Simulation summary

Compound; Symmetry; Case; Method; Remark; Result
perovskite-type BaTiO3 in which lead replaces 6 of the barium atoms in 8 formula units; -; one quasi-random cell, stress-free, space group P4mm, pseudocubic axes a ≤ b ≤ c; r2SCAN+rVV10; "this method missed its lab check; the cell is polar, so this may be a frozen ferroelectric's response"; "soft-mode wavenumber along a 69 cm^-1; soft-mode frequency along the b axis 69 cm^-1; soft phonon frequency for polarization along c 97 cm^-1; soft-mode fraction of the ionic dielectric constant along a 0.33; soft-mode fraction of the ionic dielectric constant along b 0.33; relative contribution of the soft mode to the lattice dielectric constant along c 0.12"
initially bare α-Al2O3(0001), after replacing 10.2 O per nm² by S; -; reaction O(surface) + H2S(g) → S(surface) + H2O(g), 1.37 nm² cell; RPBE//r2SCAN+rVV10; "not checked against measurements; a rebuilt layer, which a real surface needn't reach"; "ΔEr averaged over coverage from 0 to this value 0.54 eV; coverage-averaged reaction energy, 7.3 nm⁻² → this coverage 1.10 eV"
amorphous Ga-Zn mixed oxide with a molar Ga-to-Zn ratio of 1:2; -; "Zn atom (bonded to 4 O; 2.86 Å from the defect) at an O vacancy (charge +2; the missing O was bonded to 1 Ga and 3 Zn; nearest metals Zn at 2.1 Å, Ga at 2.3 Å, Zn at 2.5 Å, Zn at 2.7 Å and Zn at 2.9 Å)"; r2SCAN; "such values missed their lab check; a learned potential made the glass; includes a lasting rearrangement of the glass"; "nuclear quadrupole coupling constant C_Q of ⁶⁷Zn -20.1 MHz; quadrupole asymmetry parameter η 0.54"
Mn substituting for Co at the Σ9 (221)[1-10] symmetric tilt grain boundary in fluorite CoSi2; -; 2.36 solute atoms per nm²; LDA; "a lower, rearranged form isn't counted; the functionals differ on the solute's moment"; magnetic moment at the Mn solute site 0.71 μ_B
elementary step CH2CHCH(CH2)O* + * → CH2CCH(CH2)O* + H* on Ir(100); -; -; rev-vdW-DF2; -; "dTS(C-H), breaking bond 1.51 Å; imaginary frequency of the transition state (magnitude, rigid slab) 765 cm^-1; net adsorbate charge at the transition state from Bader analysis -0.60 e; change in forward activation energy on including zero-point energy -0.18 eV"
amorphous SiO2 with 4.1 F per nm²; -; "etch step (*O)2SiF2 + CF3(g) → (*O)SiF2• + *OCF3 (CF3• breaking the Si-O back bond, from the O side; once the site has reacted with 1 HF), at a site where one Si atom starts bonded to F at 1.56, F at 1.57, O at 1.60, O at 1.60 Å, 1.45 nm² cell"; r2SCAN+rVV10; "this method missed its lab check on barriers; a structure isn't fully relaxed; one patch of a glass that a learned potential made; one site of one small amorphous model; semilocal DFT tends to lower or remove radicals' barriers; the surface is metastable, as it has a lower form"; TS energy relative to separated reactants 3.20 eV
zinc-blende GaP; -; platinum-on-gallium substitution, net spin 0 μB at charge -1 and 1 μB at charge -2; HSE06; the spin is unsure; "transition level ε(−1/−2) measured from the VBM 1.51 eV; transition level ε(−1/−2) measured down from the CBM 0.75 eV"
AuAl2; Fm-3m; fluorite-type structure, in shear on (001) along [110], other stresses relaxed; RPBE; -; "shear stress (true) at 1.4% applied shear strain 0.65 GPa; shear stress (true) at 3.5% applied shear strain 1.56 GPa; shear stress (true) at 7% applied shear strain 3.24 GPa; shear stress (true) at 10.5% applied shear strain 4.98 GPa"
a-In–Ga–Zn–O with cation ratio In:Ga:Zn = 3:1:1; -; "In atom (neighbours O at 2.16, 2.22, 2.29, 2.30 and 2.36 Å; H at 1.80 Å; nearest metal In at 3.29 Å; 1.8 Å from the defect) at interstitial H (charge -1; as H on metal; nearest metals In at 1.8 Å, In at 2.2 Å, In at 2.8 Å, Ga at 3.6 Å and In at 3.6 Å)"; r2SCAN; "such values missed their lab check, which had only other elements; a learned potential made the glass; the structure isn't a minimum in HSE06; usually not the lowest form at this charge; includes a lasting rearrangement of the glass"; "¹¹⁵In C_Q -320 MHz; quadrupole asymmetry parameter η 0.55"
a single Mo adatom on Cu(111) with W in a quarter of its top layer; -; -; PBEsol; "the adatom is metastable, as it's lower once it enters or rearranges the surface; functionals disagree on its spin; the added element's arrangement is assumed"; ΔEex (exchange with a surface atom) -1.737 eV
amorphous In-Zn mixed oxide with a molar In-to-Zn ratio of 2:1; -; "O atom (bonded to 2 In and 2 Zn; 3.48 Å from the defect) at two interstitial H from a split H2 (charge 0; as one H on metal and a hydroxyl; the metals nearest to either H are Zn at 1.7 Å, In at 2.1 Å, In at 2.6 Å, In at 2.8 Å and In at 2.9 Å)"; HSE06 on r2SCAN geometries; "such values missed their lab check; a learned potential made the glass"; oxygen-17 quadrupolar coupling C_Q 3.46 MHz
gaseous tin tetrabromide (SnBr4); -; "Br atom (bonded to Sn; one of 4 alike), isolated molecule"; all-electron r2SCAN ΔSCF on r2SCAN+rVV10 geometries; -; EB(Br 3d5/2) − EB(Br 3d5/2, Br bonded to H in HBr gas) -1.06 eV
SiClF3* ⟶ SiClF2* + F* on the Si-terminated ZrSi2(021) surface (c < a < b); -; -; rev-vdW-DF2; "this method missed its lab check; the saddle is mainly another motion than the bond's breaking"; "activation energy (Ea) relative to the adsorbed reactant state 0.35 eV; transition-state energy referenced to the vapour-phase reactant 0.10 eV"
monoclinic Ga2O3; -; iron-on-gallium substitution next to a zinc-on-gallium substitution, charge +2, spin 3, on the Ga site with 4 O at a mean 1.84 Å and the Ga site with 6 O at a mean 2.00 Å, about C1 symmetry, nucleus: O with 2 Ga at 1.82 to 1.96 Å and 1 Fe at 1.98 Å, 1.98 Å from the atom with the most spin; PBEsol on HSE06 geometries; "the ground state is unsure; not a gapped ground state in this method"; "¹⁷O isotropic hyperfine coupling constant -13.9 MHz; uniaxial hyperfine constant b of the oxygen-17 nucleus (A∥ = a + 2b) -1.90 MHz; oxygen-17 quadrupole coupling constant (QCC) 4.23 MHz; net spin within the atom's Voronoi cell 0.208 electrons"
AlI3* dissociation into AlI2* and I* on Al-terminated Al3Ti(110) with 8.6 preadsorbed Br atoms per nm²; -; 1.4 nm² cell; r2SCAN+rVV10//rev-vdW-DF2; "the same calculation in rev-vdW-DF2 missed its lab check on clean surfaces' barriers; the layer has a lower arrangement that the search missed; the surface itself rearranges; counts from the reactant's rearranged layer; the top may be too high, as its layer is in a higher form than the reactant's; may include a further rebuilding of the surface"; transition-state energy referenced to the vapour-phase reactant 0.65 eV
wurtzite BeO; P63mc; cadmium-on-beryllium substitution; DD-RSH-CAM; a charge may not be stable; emission bandwidth at room temperature for hole capture by a center of charge -1 0.87 eV
bixbyite Y2O3; -; fluorine-on-oxygen substitution next to a hafnium-on-yttrium substitution, charge -1, spin 1/2, on the Y site with 6 O at a mean 2.28 Å, about C1 symmetry, nucleus: Y with 6 O at 2.24 to 2.39 Å, 3.77 Å from the atom with the most spin; HSE06; -; "net spin within the atom's Voronoi cell 0.146 electrons; s-projected spin magnetization within the atom's PAW sphere 0.006 electrons; p-orbital spin population in the atom's PAW sphere 0.022 electrons; d-projected spin magnetization within the atom's PAW sphere 0.067 electrons; f component of the site's PAW-sphere spin magnetisation 0.004 electrons"
AlCl2F surface species on a NiAl(100) slab with aluminum termination; -; -; RPBE//rev-vdW-DF2; the same calculation in rev-vdW-DF2 missed its lab check on binding energies; "Gibbs free energy change on adsorption (harmonic) at 200 °C and 10 Pa -0.68 eV; Gibbs free energy change on adsorption (harmonic) at 300 °C and 10 Pa -0.42 eV; Gibbs free energy change on adsorption (harmonic) at 400 °C and 10 Pa -0.17 eV"
α-As2Se3; -; niobium-on-arsenic substitution, on the 4e site with 3 Se neighbours at a mean 2.43 Å; HSE06; -; "Nb–Se nearest-neighbour bond length for charge -1 2.44 Å; Nb dopant offset from the lattice site at q = -1 0.78 Å; Nb–Se nearest-neighbour bond length for charge -2 2.35 Å; Nb dopant offset from the lattice site at q = -2 1.31 Å"
Ce-doped MgZnO2 (Pmc2₁) with 3.12% of the Zn sites replaced by Ce (6.6×10²⁰ cm⁻³); -; ordered alloy, periodic array of neutral dopants, at the undoped r2SCAN lattice, no spin-orbit coupling; TASK on r2SCAN geometries; not checked against measurements; "penetration of the Fermi level into the rigid conduction band of the undoped host filled with as many electrons 0.687 eV; Fermi-level density of states N(EF) for the same number of electrons in rigid host bands 1.6e+21 per eV per cm³"
deposition of solid W by WF6(g) + B2H6(g) → W(s) + 2 BF3(g) + 3 H2(g); -; -; optB88-vdW//rev-vdW-DF2; this method missed its lab check, putting depositions too far uphill; "electronic energy of reaction -3.29 eV; Gibbs free energy change at 200 °C for gaseous reactants and products each at 1 bar -5.37 eV; Gibbs free energy change at 300 °C for gaseous reactants and products each at 1 bar -5.74 eV; Gibbs free energy change at 400 °C for gaseous reactants and products each at 1 bar -6.11 eV"
gas-phase reaction Al(CH3)2Cl + HBr → Al(CH3)BrCl + CH4; -; -; transition-state theory with Eckart tunneling on CCSD(T)//ωB97X-D3(BJ); "the same calculation in ωB97M-V missed its lab check on rates; its basis overbinds saddles with such heavy atoms, so the barrier is probably too low"; "log10 k_HPL at 100 °C (k in cm³/molecule/s) -15.4; log10 k_HPL at 200 °C (k in cm³/molecule/s) -14.9; log10 k_HPL at 300 °C (k in cm³/molecule/s) -14.5; log10 k_HPL at 400 °C (k in cm³/molecule/s) -14.3"
hexagonal BN; -; boron monovacancy, net spin 1 μB at charge 0 and 2 μB at charge -1; HSE06; "may be a broken-symmetry spin state; such barriers missed their lab check, and real ones can be far lower"; "height of the crossing point above the initial-state minimum in the configuration coordinate diagram, hole capture at q = -1 0.83 eV; Marcus barrier for hole capture in charge state -1 0.75 eV"
free-standing fluorite (Fm-3m) CeO2(111) slab with 5 cation layers; -; with 3 × (O replaced by NH) on each face per 51 Å² cell; r2SCAN+rVV10; "the same calculation in HSE06 missed its lab check; sensitive to the arrangement of H; the k-mesh can miss a band edge"; ionization energy from the bulk VBM averaged over both surfaces 5.78 eV
bare Si0.5Ge0.5(100), with buckled dimers (p(2×2)); -; N atom (bonded to 2 H and C, and to Si of the surface) of intact adsorbed aniline, coverage 0.82 per nm²; r2SCAN+rVV10; one random arrangement of the alloy; "d_N-H 1.02 Å; d_N-C 1.46 Å; N(adsorbate)-Si(surface) bond distance 1.98 Å; height h above the top non-H atom of the adsorbate-free slab 1.1 Å"
polar o-phase (Pca21) ZrO2 (011) film with 8 layers of metal ions and vacuum on both sides; -; polar axis c, with 1 × (O replaced by N on the positive face and H⁺ added on the negative face) per 38 Å² cell; one-shot HSE06 on r2SCAN+rVV10 orbitals and geometries; "not checked against measurements; the bare film is only metastable; sensitive to the arrangement of H"; ionization energy shift with respect to the bare film (referenced to the bulk band edge, average of both faces) 0.00 eV
amorphous In-Zn mixed oxide with a molar In-to-Zn ratio of 1:3; -; "Zn atom (bonded to 4 O; 3.40 Å from the defect) at an O vacancy with one H 2.2 Å away (charge -1; as H on metal; the missing O was bonded to 1 In and 3 Zn; the metals nearest to the vacant site are Zn at 1.6 Å, In at 1.9 Å, Zn at 2.1 Å, Zn at 2.2 Å and Zn at 3.2 Å)"; r2SCAN; "such values missed their lab check; a learned potential made the glass; the structure isn't a minimum in HSE06; it may ionize in a larger cell; metals trap two of the electrons, and in HSE06 such forms are almost never as stable as charge +1"; "nuclear quadrupole coupling constant C_Q of ⁶⁷Zn 14.5 MHz; quadrupole asymmetry parameter η 0.83"
reaction Pt(CH3)2(CO)2(g) + chd(g) → Pt(s) + C6H6(g) + 2 CO(g) + 2 CH4(g); -; chd: 1,3-cyclohexadiene; RPBE//rev-vdW-DF2; this method missed its lab check, putting depositions too far uphill; "electronic energy of reaction -0.96 eV; Gibbs free energy change at 200 °C for gaseous reactants and products each at 1 bar -2.84 eV; Gibbs free energy change at 300 °C for gaseous reactants and products each at 1 bar -3.20 eV; Gibbs free energy change at 400 °C for gaseous reactants and products each at 1 bar -3.54 eV"
bare Mo(110); -; band of the antisymmetric C-H stretch of CH3 bonded to C (4 modes per cell) at the reacting site after the step AlMe2(OiPr) → AlMe(OiPr)* + Me*, 1.1 nm² cell; PBEsol; "not checked against measurements; the product may have lower forms"; IR band intensity per simulation cell (electric field along the surface normal) 6.9 km/mol
ferroelectric orthorhombic HfO2; -; aluminum-on-hafnium substitution next to a nitrogen-on-oxygen substitution, charge +1, spin 1/2, on the O site with 3 Hf at a mean 2.10 Å, about C1 symmetry, nucleus: Hf with 7 O at 2.09 to 2.29 Å, 3.12 Å from the atom with the most spin; DD-PBE0 on HSE06 geometries; the electron may be partly the host's own; net spin within the atom's Voronoi cell 0.007 electrons
isolated Al adatom on monolayer WSe2 under 1.5% biaxial tensile strain; -; -; HSE06+D3(BJ)//r2SCAN+rVV10; "the same calculation in r2SCAN+rVV10 missed its lab check on metal adatoms; the program warned about an electronic state; may depend on the cell and k-mesh"; adatom adsorption energy, E_ads = E(slab+atom) − E(slab) − E(atom) -1.251 eV
wurtzite AlN with Y on 33.3% of the cation sites; -; (0001) film at 0% biaxial strain, one quasi-random Al32Y16N48 cell, uniform polarization reversal through the layered hexagonal structure; r2SCAN+rVV10; not checked against measurements; "switching barrier Eb 333.3 meV per formula unit; energy of the switched state relative to the initial state, with the dopant sites unchanged 1.2 meV per formula unit"